We ran r2SCAN on Ba2TiOF6 (Cc, No. 9) and found that its G is 30 GPa and its Young's modulus is 77 GPa.